DFT results

RPBE//rev-vdW-DF2 gives the reaction TiCpCl3(g) + 7/2 SiH3CH3(g) → TiSi2(s) + 17/6 CH3CCH(g) + 3/2 SiCl2(g) + 22/3 H2(g) (remark: this method missed its lab check, putting depositions too far uphill) an E_elec(products) − E_elec(reactants) of 9.16 eV, a Gibbs free energy change at 200 °C for gaseous reactants and products each at 1 bar of 3.98 eV, a Gibbs free energy change at 300 °C for gaseous reactants and products each at 1 bar of 3.07 eV and a Gibbs free energy change at 400 °C for gaseous reactants and products each at 1 bar of 2.14 eV.
rev-vdW-DF2 predicts that the reaction MoH2Cp2(g) + 2 SiH4(g) → MoSi2(s) + 10/3 CH3CCH(g) + 10/3 H2(g) (remark: this method missed its lab check, putting depositions too far uphill) has an E_elec(products) − E_elec(reactants) of 2.51 eV, a Gibbs free energy change at 200 °C for gaseous reactants and products each at 1 bar of -0.29 eV, a Gibbs free energy change at 300 °C for gaseous reactants and products each at 1 bar of -0.86 eV and a Gibbs free energy change at 400 °C for gaseous reactants and products each at 1 bar of -1.44 eV.
optB88-vdW//rev-vdW-DF2 predicts that the reaction Co(Me-amd)2(g) + 2 HCHO(g) → Co(s) + 2 C2H2(g) + 4 HCN(g) + 2 CO(g) + 7 H2(g) (Me-amd: N,N'-dimethylacetamidinate) (remark: this method missed its lab check, putting depositions too far uphill) has an E_elec(products) − E_elec(reactants) of 11.62 eV, a Gibbs free energy change at 200 °C for gaseous reactants and products each at 1 bar of 1.94 eV, a Gibbs free energy change at 300 °C for gaseous reactants and products each at 1 bar of 0.31 eV and a Gibbs free energy change at 400 °C for gaseous reactants and products each at 1 bar of -1.33 eV.
r²SCAN+rVV10//rev-vdW-DF2 predicts that the formation of solid NiAl from Ni(CO)4(g) and 2 Al(CH3)2Cl(g) with release of Al(CH3)Cl2(g), 4 CO(g) and 3 CH3(g) (remark: this method missed its lab check, putting depositions too far uphill) has an E_elec(products) − E_elec(reactants) of 6.67 eV, a Gibbs free energy change at 200 °C for gaseous reactants and products each at 1 bar of 3.07 eV, a Gibbs free energy change at 300 °C for gaseous reactants and products each at 1 bar of 2.41 eV and a Gibbs free energy change at 400 °C for gaseous reactants and products each at 1 bar of 1.76 eV.
rev-vdW-DF2 predicts that the reaction 5 Mo((CH3)3CN)2(N(CH3)2)2(g) + 3/2 Si2H6(g) → Mo5Si3(s) + 10 CH3C(CH2)CH3(g) + 20 HCN(g) + 59/2 H2(g) (remark: this method missed its lab check, putting depositions too far uphill) has an E_elec(products) − E_elec(reactants) of 40.73 eV, a Gibbs free energy change at 200 °C for gaseous reactants and products each at 1 bar of -2.35 eV, a Gibbs free energy change at 300 °C for gaseous reactants and products each at 1 bar of -9.76 eV and a Gibbs free energy change at 400 °C for gaseous reactants and products each at 1 bar of -17.23 eV.
RPBE//rev-vdW-DF2 predicts that the reaction Ru(acac)2(CO)2(g) + 25/3 O3(g) → Ru(s) + 12 CO2(g) + 7 H2O(g) (acac: acetylacetonate) (remark: this method missed its lab check, putting depositions too far uphill) has an E_elec(products) − E_elec(reactants) of -63.59 eV, a Gibbs free energy change at 200 °C for gaseous reactants and products each at 1 bar of -69.69 eV, a Gibbs free energy change at 300 °C for gaseous reactants and products each at 1 bar of -71.00 eV and a Gibbs free energy change at 400 °C for gaseous reactants and products each at 1 bar of -72.29 eV.
optB88-vdW//rev-vdW-DF2 gives the reaction Ni(acac)2(g) → Ni(s) + 3 C2H4(g) + 4 CO(g) + H2(g) (acac: acetylacetonate) (remark: this method missed its lab check, putting depositions too far uphill) an E_elec(products) − E_elec(reactants) of 6.69 eV, a Gibbs free energy change at 200 °C for gaseous reactants and products each at 1 bar of 0.76 eV, a Gibbs free energy change at 300 °C for gaseous reactants and products each at 1 bar of -0.32 eV and a Gibbs free energy change at 400 °C for gaseous reactants and products each at 1 bar of -1.40 eV.
optB88-vdW//rev-vdW-DF2 gives the reaction 2 Ni(iPr-dad)2(g) + 3/2 [Al(N(CH3)2)3]2(g) → Ni2Al3(s) + 9 CH3NCH2(g) + 8 CH3CCH(g) + 8 HCN(g) + 33/2 H2(g) (iPr-dad: 1,4-diisopropyl-1,4-diazabutadiene) (remark: this method missed its lab check, putting depositions too far uphill) an E_elec(products) − E_elec(reactants) of 45.48 eV, a Gibbs free energy change at 200 °C for gaseous reactants and products each at 1 bar of 11.55 eV, a Gibbs free energy change at 300 °C for gaseous reactants and products each at 1 bar of 5.67 eV and a Gibbs free energy change at 400 °C for gaseous reactants and products each at 1 bar of -0.24 eV.
r²SCAN+rVV10//rev-vdW-DF2 predicts that the reaction Cu(hfac)(cod)(g) + 1/2 N2H4(g) → Cu(s) + Hhfac(g) + cod(g) + 1/2 NHNH(g) (Hhfac: hexafluoroacetylacetone (enol), cod: 1,5-cyclooctadiene, hfac: hexafluoroacetylacetonate) (remark: this method missed its lab check, putting depositions too far uphill) has an E_elec(products) − E_elec(reactants) of 0.81 eV, a Gibbs free energy change at 200 °C for gaseous reactants and products each at 1 bar of -0.12 eV, a Gibbs free energy change at 300 °C for gaseous reactants and products each at 1 bar of -0.29 eV and a Gibbs free energy change at 400 °C for gaseous reactants and products each at 1 bar of -0.46 eV.
r²SCAN+rVV10//rev-vdW-DF2 predicts that the reaction HfCp2Cl2(g) + SiH3CH3(g) → HfSi(s) + 15/7 CpH(g) + 2/7 CH4(g) + 2 HCl(g) (remark: this method missed its lab check, putting depositions too far uphill) has an E_elec(products) − E_elec(reactants) of 4.47 eV, a Gibbs free energy change at 200 °C for gaseous reactants and products each at 1 bar of 2.79 eV, a Gibbs free energy change at 300 °C for gaseous reactants and products each at 1 bar of 2.46 eV and a Gibbs free energy change at 400 °C for gaseous reactants and products each at 1 bar of 2.13 eV.
RPBE//rev-vdW-DF2 gives W(C6H6)2(g) + 6 H2O(g) → W(s) + C6H6(g) + 6 CO(g) + 9 H2(g) (remark: this method missed its lab check, putting depositions too far uphill) an E_elec(products) − E_elec(reactants) of 6.43 eV, a Gibbs free energy change at 200 °C for gaseous reactants and products each at 1 bar of -1.30 eV, a Gibbs free energy change at 300 °C for gaseous reactants and products each at 1 bar of -2.51 eV and a Gibbs free energy change at 400 °C for gaseous reactants and products each at 1 bar of -3.75 eV.
r²SCAN+rVV10//rev-vdW-DF2 predicts that the reaction Co(iPr-amd)2(g) + 2 SiH4(g) → CoSi2(s) + 4 CH3CCH(g) + 2 CH3CN(g) + 10 H2(g) + N2(g) (iPr-amd: N,N'-diisopropylacetamidinate) (remark: this method missed its lab check, putting depositions too far uphill) has an E_elec(products) − E_elec(reactants) of 12.69 eV, a Gibbs free energy change at 200 °C for gaseous reactants and products each at 1 bar of 1.05 eV, a Gibbs free energy change at 300 °C for gaseous reactants and products each at 1 bar of -0.95 eV and a Gibbs free energy change at 400 °C for gaseous reactants and products each at 1 bar of -2.97 eV.
optB88-vdW//rev-vdW-DF2 predicts that the reaction Ti(N(CH3)2)4(g) + 1/3 Si3H8(g) → TiSi(s) + 4 CH3NCH2(g) + 10/3 H2(g) (remark: this method missed its lab check, putting depositions too far uphill) has an E_elec(products) − E_elec(reactants) of 5.08 eV, a Gibbs free energy change at 200 °C for gaseous reactants and products each at 1 bar of 0.56 eV, a Gibbs free energy change at 300 °C for gaseous reactants and products each at 1 bar of -0.23 eV and a Gibbs free energy change at 400 °C for gaseous reactants and products each at 1 bar of -1.02 eV.
optB88-vdW//rev-vdW-DF2 gives the net deposition reaction Ta(CH3O)5 (g) + 9⁄2 Al(CH3)3 (g) -> Al3Ta (s) + 3⁄2 Al(CH3O)(CH3)2 (g) + 7⁄2 CO (g) + 21⁄2 CH4 (g) (remark: this method missed its lab check, putting depositions too far uphill) an E_elec(products) − E_elec(reactants) of 0.34 eV, a Gibbs free energy change at 200 °C for gaseous reactants and products each at 1 bar of -5.24 eV, a Gibbs free energy change at 300 °C for gaseous reactants and products each at 1 bar of -6.32 eV and a Gibbs free energy change at 400 °C for gaseous reactants and products each at 1 bar of -7.37 eV.